When calcium-site vanadium in fluorite calcium fluoride is calculated with HSE06, the nearest-neighbour V–F distance, charge state +3 is 1.82 Å, the vanadium displacement from the lattice site in the +3 charge state is 0.01 Å, the nearest-neighbour V–F distance, charge state +2 is 1.96 Å, the vanadium displacement from the lattice site in the +2 charge state is 0.01 Å, the nearest-neighbour V–F distance, charge state 0 is 2.18 Å and the vanadium displacement from the lattice site in the 0 charge state is 0.00 Å.